| crystal | system | functional | remark | result |
|---|---|---|---|---|
| bilayer of GaSe-type In2SSe (Se-In-In-S from the bottom) on InSe with its upper layer shifted 5/6 of the cell's long diagonal from AbbA AbbA stacking | sites lettered from the bottom, anions in capitals, strained to a common lattice, AbbA BccB is at 1/3 | r2SCAN+rVV10 | not checked against measurements | total energy minus that of the AbbA BccB stacking sequence 52.05 meV per unit cell; van der Waals gap (distance between facing atomic planes) 3.558 Å; change in electrostatic potential from the bottom vacuum to the top vacuum -175.3 mV |
| parallel bilayer of GaSe-type AlTe on InSe in AbbA AbbA stacking | stacking order: bottom → top, anions: uppercase, in-plane lattices: strained to match | rev-vdW-DF2 | not checked against measurements; sensitive to the choice of valence shells | total energy minus that of the AbbA BccB stacking sequence 87.91 meV per unit cell; van der Waals gap (distance between facing atomic planes) 3.973 Å |